DFT results

SevenNet-0 (machine-learned potential) predicts that a neutral gallium monovacancy (V_Ga) in gallium aluminum phosphide GaAlP2 (R3m) (pure-element reservoirs, 28-atom supercell) has an E_f of 3.0 eV.
PBE predicts that CoCuRh4O8 (F-43m) has a magnetic moment per atom of 0.3 μB per atom.
rigid-ion Morse (force field) predicts that the barium strontium titanium oxide BaSrTi2O6 (R3m) (remark: doubtful: this method may have relaxed the cell to another structure than the given one) has a highest Γ-point phonon frequency of the simulation cell of 814.3 1/cm.
rev-vdW-DF2 gives a sheet of ScGe2SbS5 (P3m1) (2 layers) (remark: doubtful) an electron affinity of 6.6 eV.